First-principles data

compound, functional, mean electron effective mass [m_e], lab value
α-Si3N4, mBJ, 0.58, "Si3N4 (amorphous): electron mass = 0.5 m_e (film, approximate value)"